According to PBEsol on HSE06 geometries, Cl on O's site next to Mg on Zr's site in monoclinic ZrO2 (space group P21/c) (charge -2, spin 1/2, on the O site with 3 Zr at a mean 2.09 Å, about C1 symmetry, nucleus: Zr with 6 O at 2.12 to 2.29 Å and 1 Cl at 2.48 Å, with the most spin) (remark: not checked against measurements) has a quadrupolar coupling constant of ⁹¹Zr of -14.6 MHz.